Simulation summary

HeZn6O6 (Pm-3, no. 200) | HSE06 | calculated electronic band gap 3.06 eV